We ran SevenNet-l3i5 (machine-learned potential) on SrNb2C2 (strontium niobium carbide) (P2/m, no. 10) (+2% biaxial strain in (010), no Poisson relaxation) and found that its strain-induced change in total energy is 11.32 meV per atom and its average in-plane stress (tensile positive) is 4.762 GPa.